DFT results

When triclinic BaP2O6 [#1] is calculated with DFT (r2SCAN), the formation enthalpy is -2.72 eV atom⁻¹. When triclinic AlVBPO8 [#1] is calculated with DFT (r2SCAN), the formation enthalpy is -2.66 eV atom⁻¹.